DFT results

HSE06-D3//r2SCAN+rVV10 gives SiH4 on the 2×1 reconstructed Si(100) surface terminated by one H per dimer atom (molecularly adsorbed at 0.85 per nm²) (remark: not checked against measurements) an adsorption energy (negative if bound) of -0.30 eV.